Computed values

compound & symmetry & case & theory & remark & result & measured \\
\hline
Ca$_{2}$Al$_{2}$O$_{5}$ (C2A) & Immm, no. 71 & - & HSE06 & - & mass per unit volume 2.245 g/cm³; mean nearest-neighbour (NN) spacing 1.833 Å; unit cell dimension a 3.497 Å; b 5.765 Å; lattice constant c 15.72 Å; mean distance between the calcium site and the 6 closest atoms 2.403 Å & Ca2Al2O5 (Ima2): density = 3.481 g/cm³ (X-ray density) \\
TlNO$_{2}$ (thallous nitrite) & P3$_{1}$21, no. 152 & - & HSE06 & doubtful & hole effective mass (harmonic mean over directions) 1.726 mₑ & - \\
Bi2SiN2O2 & P-3m1 & on the lattice of Bi2CN2O2 & evGW0@r²SCAN & - & calculated minimum direct energy gap 1.620 eV; median optical transition energy E$_{med}$ 5.579 eV & - \\
Mg$_{12}$Zn$_{2}$In$_{3}$Ga & P$\bar{6}$, no. 174 & (10$\bar{1}$0) in-plane biaxial strain of +3% & PBEsol & - & atomic volume 22 Å³ per atom & - \\
In2Ga3P4Sb & R3m & - & HSE06 & - & calculated VBM–CBM gap 0.3 eV & - \\
VTiNbS$_{6}$ & R3, no. 146 & - & rev-vdW-DF2 & - & density of electronic states g(E) within roughly 0.2 eV on either side of the Fermi level 0.559 states/eV per atom; spin polarization around the Fermi energy 30.48 %; maximum site-projected spin moment 0.843 Bohr magnetons & - \\
TiPt4Cu & F-43m & on the lattice of TiCo4Cu & PBEsol & - & calculated VBM–CBM gap 0.0 eV & - \\
ZrNb3Si2 & Fmm2 & - & SCAN & - & density of electronic states g(E) within roughly 0.2 eV on either side of the Fermi level 0.632 states/eV per atom & - \\
W$_{4}$Mo$_{3}$ & R$\bar{3}$m, no. 166 & - & SevenNet-0 (machine-learned potential) & - & formation enthalpy 0.0 eV per atom & - \\
Cs3TaO4 & Imm2 & - & LAK & - & average electron effective mass 0.52 mₑ & - \\
Ba$_{3}$As$_{2}$P & P$\bar{6}$2m, no. 189 & - & r²SCAN & - & formation enthalpy -1.3 eV per atom & - \\
TaV$_{2}$Rh$_{3}$Ni$_{6}$ & C2/m, no. 12 & (100) in-plane biaxial strain of +3% & MACE-MPA-0 (machine-learned potential) & - & atomic volume 13 Å³ per atom & - \\
YCoNi2 & R3m & - & PBE & - & maximum site-projected spin moment 1.330 Bohr magnetons & - \\
rock salt columbium carbide & - & - & HSE06 & - & bulk elastic modulus 332 GPa & bulk modulus = 296 GPa \\
RbIBr6 & P-1 & - & HSE06 & doubtful: it includes the strain energy of another functional's geometry & formation enthalpy -0.6 eV per atom & - \\
SrAu$_{5}$Zn & I$\bar{4}$m2, no. 119 & external pressure of 5 GPa & PET-MAD-S 1.6 (machine-learned potential) & - & atomic volume 19 Å³ per atom & - \\